First-principles data

Li2FeF6 in C2/m / r²SCAN+U / largest atomic moment 3.32 μB / magnetisation 0.00 T / lead of parallel spins over the best other order -2 meV per magnetic atom